| formula | symmetry | system | functional | remark | net spin on the atom (in its Voronoi cell) [electrons] |
|---|---|---|---|---|---|
| diamond cubic silicon | Fd-3m, No. 227 | complex formed by a H interstitial defect and a substitutional Ge dopant, charge 0, spin 1/2, about C3v symmetry, nucleus: Si with 4 Si at 2.36 Å, 4.46 Å from the atom with the most spin, mean of 3 alike | DD-PBE0 on HSE06 geometries | this charge is never the stable one; probably depends on the cell's size | 0.004 |